Cu2HgSiTe4 (I-42m): calculated and measured properties

Density
- calculated, HSE06+D3: 6.73 g/cm³
- expt.: 6.5416 g/cm³ (tetragonal, calculated from X-ray cell)
- expt.: 6.551 g/cm³ (stannite, 300 K, X-ray)